Crystal	Space group	Functional	Remark	Piezoelectric constant e14 [C/m²]	Piezoelectric constant e15 [C/m²]	Piezoelectric constant e31 [C/m²]	Piezoelectric constant e36 [C/m²]
tetragonal copper beryllium tin selenide Cu₂BeSnSe₄	I4̄	r2SCAN	signs depend on the cell's orientation	-0.06	-0.06	-0.02	-0.09